{"compound": "Sr4NiSn8", "space_group": "Pmm2", "method": "r2SCAN", "per-atom electron population of the occupied Ni(3d) states": 9.0, "occupied Ni 3d band center relative to the Fermi level [eV]": -1.97, "per-atom electron population of the occupied Sn(5s) states": 1.6, "occupied Sn 5s band center relative to the Fermi level [eV]": -7.08, "per-atom electron population of the occupied Sn(5p) states": 3.0, "occupied Sn 5p band center relative to the Fermi level [eV]": -2.42}
{"compound": "Gd₃Ge₁₃Os₄", "space_group": "Pm3̄n", "method": "r2SCAN", "per-atom electron population of the occupied Gd(5d) states": 2.1, "occupied Gd 5d band center relative to the Fermi level [eV]": -3.18, "per-atom electron population of the occupied Gd(4f) states": 7.1, "occupied Gd 4f band center relative to the Fermi level [eV]": -5.25, "per-atom electron population of the occupied Os(5d) states": 7.2, "occupied Os 5d band center relative to the Fermi level [eV]": -2.77}
{"compound": "TiV2Ga2", "space_group": "P4/mbm", "method": "r2SCAN", "per-atom electron population of the occupied Ga(4p) states": 2.5, "occupied Ga 4p band center relative to the Fermi level [eV]": -2.92}
{"compound": "BaCa2Zn2", "space_group": "Cmmm", "method": "r2SCAN", "per-atom electron population of the occupied Ba(5p) states": 6.0, "occupied Ba 5p band center relative to the Fermi level [eV]": -14.45, "per-atom electron population of the occupied Zn(3d) states": 10, "occupied Zn 3d band center relative to the Fermi level [eV]": -7.34}
{"compound": "Mg15ZnO16", "space_group": "P4/mmm", "method": "r2SCAN", "per-atom electron population of the occupied Zn(3d) states": 9.9, "mean energy of the filled zinc 3d states measured from the valence band edge [eV]": -4.25, "per-atom electron population of the occupied O(2p) states": 5.5, "mean energy of the filled oxygen 2p states measured from the valence band edge [eV]": -2.11}
{"compound": "BaInN", "space_group": "C2/m", "method": "r2SCAN+rVV10", "per-atom electron population of the occupied Ba(5p) states": 6.0, "occupied Ba 5p band center relative to the Fermi level [eV]": -13.99, "per-atom electron population of the occupied In(5s) states": 1.1, "occupied In 5s band center relative to the Fermi level [eV]": -5.84, "per-atom electron population of the occupied In(5p) states": 2.5, "occupied In 5p band center relative to the Fermi level [eV]": -1.86}
{"compound": "Ga₅I₆In", "space_group": "C2/m", "method": "r2SCAN+rVV10", "per-atom electron population of the occupied In(5s) states": 1.9, "mean energy of the filled indium 5s states measured from the valence band edge [eV]": -3.33, "per-atom electron population of the occupied In(5p) states": 1.0, "per-atom electron population of the occupied Ga(4s) states": 1.9, "mean energy of the filled gallium 4s states measured from the valence band edge [eV]": -4.24, "per-atom electron population of the occupied Ga(4p) states": 1.1}
{"compound": "Co₃Ge₅La₂", "space_group": "Ibam", "method": "r2SCAN", "per-atom electron population of the occupied La(5d) states": 2.3, "occupied La 5d band center relative to the Fermi level [eV]": -2.89, "per-atom electron population of the occupied La(4f) states": 0.2, "occupied La 4f band center relative to the Fermi level [eV]": -1.74, "per-atom electron population of the occupied Co(3d) states": 7.9, "occupied Co 3d band center relative to the Fermi level [eV]": -1.58}
{"compound": "As₄Nb₅Pd₄", "space_group": "I4/m", "method": "r2SCAN", "per-atom electron population of the occupied Nb(4d) states": 4.3, "occupied Nb 4d band center relative to the Fermi level [eV]": -2.69, "per-atom electron population of the occupied Pd(4d) states": 9.2, "occupied Pd 4d band center relative to the Fermi level [eV]": -3.56, "per-atom electron population of the occupied As(4s) states": 1.4, "occupied As 4s band center relative to the Fermi level [eV]": -12.78}
{"compound": "CeCs₄S₈Y₃", "space_group": "R3̄m", "method": "r2SCAN+rVV10", "per-atom electron population of the occupied Cs(5p) states": 6.0, "mean energy of the filled cesium 5p states measured from the valence band edge [eV]": -9.88, "per-atom electron population of the occupied Ce(5d) states": 1.7, "per-atom electron population of the occupied Ce(4f) states": 1.2, "mean energy of the filled cerium 4f states measured from the valence band edge [eV]": -0.29, "per-atom electron population of the occupied Y(4d) states": 1.7}
{"compound": "Ac₂MnS₆Sn", "space_group": "P2₁/c", "method": "r2SCAN", "per-atom electron population of the occupied Mn(3d) states": 5.3, "mean energy of the filled manganese 3d states measured from the valence band edge [eV]": -2.84, "per-atom electron population of the occupied Ac(6d) states": 1.7, "per-atom electron population of the occupied Ac(5f) states": 0.4, "mean energy of the filled actinium 5f states measured from the valence band edge [eV]": -2.69, "per-atom electron population of the occupied Sn(5s) states": 1.2}
{"compound": "FeGaS₇Sm₃", "space_group": "P6₃", "method": "r2SCAN", "per-atom electron population of the occupied Sm(5d) states": 1.8, "per-atom electron population of the occupied Fe(3d) states": 6.4, "mean energy of the filled iron 3d states measured from the valence band edge [eV]": -3.24, "per-atom electron population of the occupied Ga(4s) states": 0.9, "mean energy of the filled gallium 4s states measured from the valence band edge [eV]": -8.64, "per-atom electron population of the occupied Ga(4p) states": 1.7}
{"compound": "C₉H₁₀NO₉Sm", "space_group": "P1̄", "method": "r2SCAN+rVV10", "per-atom electron population of the occupied N(2p) states": 3.7, "mean energy of the filled nitrogen 2p states measured from the valence band edge [eV]": -6.47, "per-atom electron population of the occupied H(1s) states": 0.5, "mean energy of the filled hydrogen 1s states measured from the valence band edge [eV]": -6.11, "per-atom electron population of the occupied Sm(5d) states": 1.2, "mean energy of the filled samarium 5d states measured from the valence band edge [eV]": -4.54}
{"compound": "ZrTi2Rh2In3", "space_group": "Amm2", "method": "r2SCAN", "per-atom electron population of the occupied Zr(4d) states": 3.0, "occupied Zr 4d band center relative to the Fermi level [eV]": -2.56, "per-atom electron population of the occupied Ti(3d) states": 2.8, "occupied Ti 3d band center relative to the Fermi level [eV]": -2.00, "per-atom electron population of the occupied Rh(4d) states": 8.3, "occupied Rh 4d band center relative to the Fermi level [eV]": -3.15}
{"compound": "Ge₃Mn₂PdSc₃", "space_group": "Amm2", "method": "r2SCAN", "per-atom electron population of the occupied Sc(3d) states": 1.9, "occupied Sc 3d band center relative to the Fermi level [eV]": -2.23, "per-atom electron population of the occupied Mn(3d) states": 5.6, "occupied Mn 3d band center relative to the Fermi level [eV]": -3.22, "per-atom electron population of the occupied Pd(4d) states": 9.3, "occupied Pd 4d band center relative to the Fermi level [eV]": -3.74}
{"compound": "Lu2Au2In", "space_group": "P4/mbm", "method": "r2SCAN", "per-atom electron population of the occupied In(5s) states": 1.2, "occupied In 5s band center relative to the Fermi level [eV]": -5.70, "per-atom electron population of the occupied In(5p) states": 2.4, "occupied In 5p band center relative to the Fermi level [eV]": -2.57}